PBEsol run on IrCuGaAl (Cmme, no. 67) finished: phonon-limited TCR at room temperature = 0.37 % per K
PBEsol run on CsRh2P2 (I4/mmm, no. 139) finished: phonon-limited TCR at room temperature = 0.39 % per K
PBEsol run on C15 LuRh2 (Fd-3m, no. 227) finished: phonon-limited TCR at room temperature = 0.36 % per K
PBEsol run on TiTa2NbB4 (Pmm2) finished: phonon-limited TCR at room temperature = 0.47 % per K
PBEsol run on Hf2GeP (P63/mmc, no. 194) finished: phonon-limited TCR at room temperature = 0.36 % per K